Crystal & Space group & Theory & Result \\
\hline
monoclinic C3H4BrCdN3S & P21/c, monoclinic & r2SCAN+rVV10 & electric field gradient V$_{zz}$ at Br 25.1 ×10²¹ V/m²; Br-site field-gradient asymmetry parameter 0.10; Br quadrupolar coupling constant C$_Q$ (absolute value) 187 MHz; highest pure quadrupole resonance frequency of bromine 93.9 MHz \\
trigonal SrTaAsO$_6$ & P312 & r²SCAN & electric field gradient V$_{zz}$ at Sr -4.06 ×10²¹ V/m²; Sr-site field-gradient asymmetry parameter 0.00; Sr quadrupolar coupling constant C$_Q$ (absolute value) 29.9 MHz; highest pure quadrupole resonance frequency of strontium 4.99 MHz; electric field gradient V$_{zz}$ at Ta 18.1 ×10²¹ V/m²; Ta-site field-gradient asymmetry parameter 0.00 \\
rhombohedral Ba$_3$PaO$_6$ & R$\bar{3}$ & r²SCAN & electric field gradient V$_{zz}$ at Ba -5.54 ×10²¹ V/m²; Ba-site field-gradient asymmetry parameter 0.49; Ba quadrupolar coupling constant C$_Q$ (absolute value) 31.6 MHz; highest pure quadrupole resonance frequency of barium 16.4 MHz \\
monoclinic ErCu(TeO3)2Br & P21/c, monoclinic & r2SCAN+U & electric field gradient V$_{zz}$ at Cu -12.5 ×10²¹ V/m²; Cu-site field-gradient asymmetry parameter 0.03; Cu quadrupolar coupling constant C$_Q$ (absolute value) 66.4 MHz; highest pure quadrupole resonance frequency of copper 33.2 MHz; electric field gradient V$_{zz}$ at Br 5.18 ×10²¹ V/m²; Br-site field-gradient asymmetry parameter 0.69 \\
monoclinic Pu(OH)$_2$Br & P2$_1$/m & r2SCAN+U & electric field gradient V$_{zz}$ at Br 6.96 ×10²¹ V/m²; Br-site field-gradient asymmetry parameter 0.51; Br quadrupolar coupling constant C$_Q$ (absolute value) 51.9 MHz; highest pure quadrupole resonance frequency of bromine 27.1 MHz \\
hexagonal HfZr$_2$B$_6$ & P6/mmm & r²SCAN & electric field gradient V$_{zz}$ at Hf 10.3 ×10²¹ V/m²; Hf-site field-gradient asymmetry parameter 0.00; Hf quadrupolar coupling constant C$_Q$ (absolute value) 840 MHz; highest pure quadrupole resonance frequency of hafnium 180 MHz; electric field gradient V$_{zz}$ at Zr 4.25 ×10²¹ V/m²; Zr-site field-gradient asymmetry parameter 0.00 \\
hexagonal NaBaAs & P$\bar{6}$2m & r2SCAN+rVV10 & electric field gradient V$_{zz}$ at Na -0.46 ×10²¹ V/m²; Na-site field-gradient asymmetry parameter 0.32; Na quadrupolar coupling constant C$_Q$ (absolute value) 1.17 MHz; highest pure quadrupole resonance frequency of sodium 0.594 MHz; electric field gradient V$_{zz}$ at Ba 11.0 ×10²¹ V/m²; Ba-site field-gradient asymmetry parameter 0.05 \\
KTlB2Br8 & R-3 & r2SCAN+rVV10 & electric field gradient V$_{zz}$ at B -0.20 ×10²¹ V/m²; B-site field-gradient asymmetry parameter 0.00; B quadrupolar coupling constant C$_Q$ (absolute value) 0.196 MHz; highest pure quadrupole resonance frequency of boron 0.098 MHz \\